Calculated properties

We ran r2SCAN on SrRaF₄ (I4₁/amd, tetragonal) and found that its minimum strontium–fluorine bond distance d_min is 2.56 Å and its minimum radium–fluorine bond distance d_min is 2.73 Å. We ran r2SCAN+U on NpSrTlBr₆ (P-31c, trigonal) and found that its minimum neptunium–bromine bond distance d_min is 2.92 Å, its minimum strontium–bromine bond distance d_min is 3.05 Å and its minimum thallium–bromine bond distance d_min is 3.35 Å.